Simulation summary

Within r2SCAN, cubic Nb₃Ni in No. 223 is found to have a logarithmic mean energy of the phonons that couple in r2SCAN of 16.2 meV, a London penetration depth without defects in r2SCAN of 85 nm, a coherence length without defects in r2SCAN of 19 nm, a spread of the superconducting gap over the Fermi surface in r2SCAN of 37 % and a product of λ and the phonons' mean square energy in r2SCAN of 291 meV². tetragonal O₂PbZr₂ in No. 139 was studied in r2SCAN, where its logarithmic mean energy of the phonons that couple in r2SCAN equals 11.4 meV, its London penetration depth without defects in r2SCAN equals 64 nm, its coherence length without defects in r2SCAN equals 124 nm, its spread of the superconducting gap over the Fermi surface in r2SCAN equals 59 % and its product of λ and the phonons' mean square energy in r2SCAN equals 338 meV². Within r2SCAN, orthorhombic CoTi₂Zr in No. 63 is found to have a logarithmic mean energy of the phonons that couple in r2SCAN of 15.8 meV, a London penetration depth without defects in r2SCAN of 80 nm, a coherence length without defects in r2SCAN of 15 nm, a spread of the superconducting gap over the Fermi surface in r2SCAN of 35 % and a product of λ and the phonons' mean square energy in r2SCAN of 345 meV². orthorhombic In₃Ni₂Rh in No. 65 was studied in r2SCAN, where its logarithmic mean energy of the phonons that couple in r2SCAN equals 13.7 meV and its product of λ and the phonons' mean square energy in r2SCAN equals 66 meV².